Computed values

PET-MAD-S 1.6 (machine-learned potential) gives Ca1 Ir4 Y1 (#216) a frequency of the lowest Γ-point optical mode (negative values denote imaginary frequencies) of 54.67 1/cm.
optB88-vdW predicts that Ge4 Nb1 V1 (#12) has a volume of 16.1 Å^3/atom.